Simulation summary

optB88-vdW predicts that PdPtNi₃GeSi₃ (Pm, monoclinic) (remark: doubtful: it includes the strain energy of another functional's geometry) has a mixing enthalpy with respect to Amm2 Pd₂Ni₃GeSi₃ and Amm2 Pt₂Ni₃GeSi₃ of -5.174 meV/atom.